Calculated properties

Within PET-MAD-S 1.6 (machine-learned potential), ordered CdTe0.75Se0.25 (space group P-43m) (+0.8% biaxial strain in the (001) plane) is found to have a cell volume per atom of 33.8 Å³ per atom.